Task: estimate the r²SCAN result for PdTl$_{2}$Br$_{6}$ (Fm$\bar{3}$m).
Answer: effective mass of electrons 0.40 mₑ

Q: What does SCAN give for Pb$_{5}$CdS$_{6}$ (C2/m) (remark: doubtful)?
A: The effective mass of electrons is 0.22 mₑ.

Task: estimate the LMBJ result for Ti$_{2}$N$_{2}$S (Cmc2$_{1}$).
Answer: effective mass of electrons 1.07 mₑ

Q: What does GGA-PBEsol give for Cu$_{2}$SiSeTe$_{2}$ (Cmc2$_{1}$) (remark: doubtful: the gap is so narrow that the bands may be inverted)?
A: The effective mass of electrons is 0.39 mₑ.

Q: What does rVV10 give for HfNAt (Pmmn)?
A: The effective mass of electrons is 0.41 mₑ.

Q: What does LDA give for Hf3ZrS2Se6 (Pm)?
A: The effective mass of electrons is 0.44 mₑ.

Q: What does rVV10 give for tellurium trioxide (C2/m)?
A: The effective mass of electrons is 0.40 mₑ.

Q: What does r²SCAN give for Sr$_{5}$Nb$_{4}$O$_{15}$ (P$\bar{3}$m1)?
A: The effective mass of electrons is 0.86 mₑ.

Task: estimate the LDA result for ZrSnS4 (C2/c).
Answer: effective mass of electrons 0.66 mₑ

Q: What does TPSS give for B$_{2}$NP (P$\bar{4}$m2)?
A: The effective mass of electrons is 0.33 mₑ.

Task: estimate the r2SCAN+D3(BJ) result for Bi4Se3S5 (Cm).
Answer: effective mass of electrons 0.39 mₑ

Task: estimate the GGA-PBEsol result for Li$_{3}$ClI$_{2}$ (Imm2).
Answer: effective mass of electrons 0.39 mₑ

Task: estimate the MS-PBEl result for KAg$_{3}$ZrSe$_{4}$ (P$\bar{4}$3m).
Answer: effective mass of electrons 0.29 mₑ

Q: What does HISS give for InAl$_{4}$AsSb$_{4}$ (R3m)?
A: The effective mass of electrons is 0.14 mₑ.

Task: estimate the SOGGA11 result for Zr$_{3}$S$_{2}$TeSe$_{3}$ (P1) (remark: doubtful).
Answer: effective mass of electrons 0.53 mₑ

Q: What does EV93 give for ScSbS$_{3}$ (C2/m)?
A: The effective mass of electrons is 0.80 mₑ.